180° domain wall on (100) in polar orthorhombic (Pca21) HfO2, tetragonal pattern unchanged across the wall, polar layers lined up, nonpolar axes a and b strained by 0% and +1.5%, respectively by r2SCAN+rVV10 (remark: not checked against measurements) => domain wall formation energy (DWE) 241.6 mJ/m², coherent domain-wall motion barrier per step, with O kept in its cation tetrahedron 119.6 mJ/m², field needed for barrier-free propagation of the wall as a whole at T = 0 K (oxygen stays in the same cation tetrahedron) 14 MV/cm, polarisation change across the wall, with oxygen remaining in its cation tetrahedron 103.8 μC cm⁻², dilation across the domain wall 3 pm
the gas-phase dissociative ionization e⁻ + Se(NH2)(OiPr) → Se(NH2) + OiPr⁺ (rearranged) + 2 e⁻ by ωB97M-V//ωB97X-D3(BJ) (remark: not checked against measurements) => 0 K thermochemical threshold energy 7.81 eV
model SiOCH: methylated a-SiO2, 2.8 Si-CH3 nm⁻², 1.4 OH nm⁻², reaction O-H* + Si2H6 → O-SiH3* + SiH4, A = 1.45 nm² per cell by rev-vdW-DF2//r2SCAN+rVV10 (remark: not checked against measurements; one patch of a glass that a learned potential made; the slab may have a lower form) => energy of the adsorbed products relative to the separated reactants -1.16 eV, reaction energy to the fully separated products, referenced to the separated reactants -1.06 eV, gaseous product desorption energy 0.10 eV
gaseous SiF3Br, name: bromotrifluorosilane by ωB97M-V//ωB97X-D3(BJ) => ΔE for cation relaxation from the neutral equilibrium structure -0.55 eV
CH3CH2C adsorbed on Al-terminated θ-CuAl2(001) by r2SCAN+rVV10//rev-vdW-DF2 (remark: the same calculation in rev-vdW-DF2 missed its lab check) => formation energy (reference species: CH4(g), H2(g)) 2.30 eV
a-Ga-Zn-O (cation ratio Ga:Zn = 1:1), Zn atom (bonded to 4 O; 2.27 Å from the defect) at interstitial H (charge -1; as a hydroxyl; nearest metals Zn at 2.3 Å, Ga at 2.3 Å, Ga at 2.5 Å, Ga at 3.2 Å and Zn at 3.3 Å) by r²SCAN (remark: not checked against measurements; a learned potential made the glass; it may ionize in a larger cell; metals trap two of the electrons, and in HSE06 such forms are almost never as stable as charge +1; includes a lasting rearrangement of the glass; without the cell's charged background, about 0.2 eV higher per unit of positive charge; with the core hole its sign may differ) => initial-state Zn 1s core-level binding energy shift relative to the Zn average in the defect-free film -0.01 eV, initial-state Zn 1s core-level binding energy shift relative to the same atom in the defect-free structure 0.73 eV
an O vacancy in a stack of monoclinic HfO2(001) between TiN(111) electrodes, 2.1 Å from the electrode's outer plane at interface 1, at a site bonded to 2 Hf + 1 Ti, 6.3×10¹³ per cm² by GGA-PBEsol (remark: one site in one model) => Bader electron transfer from the defect to the electrode 0.05
the reaction AlH(dmap)* → Al(dmap)* + H* on Cu(111), dmap: 1-dimethylamino-2-propoxide by harmonic transition-state theory on r2SCAN+rVV10//rev-vdW-DF2 (remark: the same calculation in rev-vdW-DF2 missed its lab check on barriers) => log10 of the forward rate coefficient in s⁻¹ at 200 °C 13.0, log10 of the forward rate coefficient in s⁻¹ at 300 °C 13.1, log10 of the forward rate coefficient in s⁻¹ at 400 °C 13.1, 300 °C reverse rate constant per site at unit coverages, log10(k/s⁻¹) 11.6
aqueous conversion of [BiF(OH)(H2O)3]⁺ (distorted square pyramidal, singlet) to [BiF(OH)(H2O)4]⁺ (pentagonal pyramidal, singlet), liquid water as the balancing species by ωB97M-V/SMD//B3LYP-D4 with no outer waters (remark: not checked against measurements) => Gibbs energy change under standard-state conditions at 25 °C 4.6 kJ/mol
Sn2Na5 (space group R-3m), cell and coordinates from the r²SCAN meta-GGA by GGA-PBEsol => ⟨v_F⟩ 5.79 ×10⁵ m/s
thermal ALD of Ir on Ir(111) from Ir(Me-amd)(CO)2, then O2, then H2, doses: 10 Pa for 2 s then 100 Pa for 10 s then 100 Pa for 10 s, with 5 s purges, Me-amd: N,N'-dimethylacetamidinate by a mean-field microkinetic model on optB88-vdW//rev-vdW-DF2 (worse than guessing on published processes) (remark: this model missed its lab check; the model has no sink for the precursor's carbon, so any that stays limits growth; unlimited, CVD-like growth from an endless supply of gas, with solid C favoured) => net Ir GPC at 300 °C 54 atoms/nm²
amorphous In2O3, O atom (bonded to 4 In at 2.13 to 2.28 Å), defect-free, quenched sample 1 by HSE06 on r2SCAN geometries (remark: such values missed their lab check; a learned potential made the glass) => C_Q(¹⁷O) -1.07 MHz